DFT results

formula & symmetry & case & functional & electron affinity [eV] \\
\hline
ordered Cd0.8Hg0.2S0.2Te0.8 & R3m & (11-20) surface, 6.8 Å film & DFT-PBEsol & 4.0 \\